crystal  space group  case  functional  remark  result  lab value
YSc₂Al₃N₆  C2/m, #12  biaxially strained by +1% in the (001) plane  r2SCAN  -  hole mass (harmonic mean over directions) 0.477 m_e  -
Pb₃Si₃N₈  R3, #146  -  PBE  doubtful: the gap is so narrow that the bands may be inverted  electron effective mass 0.14 m_e  -
4H-SiC  -  ε_biax = +1.5% in the (0001) plane, all other strains zero  GW (G0W0@PBE)  -  theoretical band gap 3.03 eV  unstrained SiC (4H, P63mc): band gap 3.26 eV (300 K)
KCo₂In₉  P6/mmm, #191  external pressure of 1 GPa  PBE  -  density of states within about 0.4 eV of the Fermi level 0.355 states/eV per atom  -
Ba₂MnSnO₆  P-3m1, #164  -  PBE  doubtful  hole mass (harmonic mean over directions) 2.819 m_e  -
ordered Hf₀.₂₅Zr₀.₂₅Ti₀.₅Si₂  Amm2, #38  biaxially strained by +1% in the (001) plane  r2SCAN  -  longest distance from Ti to its first shell of neighbours 2.787 Å; strain normal to the (001) plane -0.754 %  -
CaH₁₂O₆Br₂  P321, #150  -  LDA  doubtful: it includes the strain energy of another functional's geometry  formation energy -1.51 eV/atom  formation enthalpy -597.2 kcal/mol (298 K)
cubic PbTiO₃  -  relaxed from Pmmm  PBE  -  theoretical smallest direct gap 1.646 eV  -